Calculated properties

Within r2SCAN+U, F11Fe2Tl7 (Imm2) is found to have a crystallographic density D_x of 7.88 g/cc and an energy relative to competing phases of 9 meV per atom.